DFT results

Task: estimate the r2SCAN meta-GGA result for Rh3Pt3B2 in Cmcm.
Answer: g(EF) 0.65 per eV per atom